Crystal & Symmetry & Case & Functional & Result \\
\hline
quartz (SiO$_{2}$) & P3$_{2}$21 & Cu in an interstitial position next to a Mg-on-Si substitution, charge +2, spin 3/2, about C1 symmetry, nucleus: O with 1 Si at 1.68 Å and 1 Mg at 1.95 Å, with the most spin & PBEsol on HSE06 geometries & a$_{iso}$(¹⁷O) -6.51 MHz; ¹⁷O dipolar hyperfine coupling T (A∥ = a$_{iso}$ + 2T) -31.0 MHz; C$_{Q}$(¹⁷O) -9.71 MHz; site spin magnetisation (Voronoi-cell integration) 0.630 electrons \\
surface reaction CH3C(O)CHCCCH* + O* ⟶ CH2C(O)CHCCCH* + OH* on the Rh(100) slab & - & - & rev-vdW-DF2 & transition-state C–H bond length for the bond being broken 1.42 Å; H-O separation at the saddle point for the nascent bond 1.41 Å; modulus of the imaginary harmonic frequency of the transition structure on a rigid slab 1411 cm^-1; net Bader charge on the adsorbate in the activated complex -1.40 e; ZPE(TS) − ZPE(reactant state) -0.13 eV \\